Compound, Space group, Theory, Average volume per atom [A^3/atom]
CuS4Sc6, Cmcm, DFT (r2SCAN), 18.6
Ag7Ga5, C2/m, DFT (r2SCAN), 17.0
I6MnU, P-31m, r2SCAN+U+rVV10, 40.9
ClF3Re, P-1, r2SCAN+rVV10, 17.0
AtGdSe, Pmmn, r2SCAN+rVV10, 37.6
Cu3NiTi8, P4/mmm, DFT (r2SCAN), 15.0
Co3RhTe8, C2/m, r2SCAN+rVV10, 22.9
InLa5Sn3, P6_3/mcm, DFT (r2SCAN), 32.2
Cs2SnF4, Cmcm, DFT (r2SCAN), 26.0
I2NiO6, P2_1, DFT (r2SCAN), 14.5
LaOPPd, P4/nmm, DFT (r2SCAN), 17.9
Cl5Cs3I2Sn2, I4/mmm, r2SCAN+rVV10, 37.8
C10H12Br2O4, P21/c, r2SCAN+rVV10, 10.3
AcAg2BSe4, I222, DFT (r2SCAN), 23.1
AsLi2S4Tl, I-42m, DFT (r2SCAN), 22.7
GeHU, Cmcm, DFT (r2SCAN), 16.1